formula, space group, functional, energy loss at the strongest EEL peak by time-dependent density functional theory [eV]
Ca4Co3C5, P-1, time-dependent r²SCAN, 16.0
MnZr2Se4, C2/m, time-dependent r²SCAN, 19.4
Sr2LuRuO6 double perovskite, -, time-dependent r²SCAN, 31.7
Sr2HoMoO6, P21/c, time-dependent r²SCAN, 31.1
manganese(II) orthosilicate (Mn2SiO4), Pnma, time-dependent r²SCAN, 23.2
trivanadium tetrasulfide (V3S4), C2/m, time-dependent r²SCAN, 22.6
tetragonal diruthenium trisilicide, -, time-dependent r²SCAN, 22.1
GaCr4Te8, F-43m, time-dependent r²SCAN, 17.1
Ba3IrO7, P4/mbm, time-dependent r²SCAN, 27.7
Ta3Si4, I4/mmm, time-dependent r²SCAN, 20.8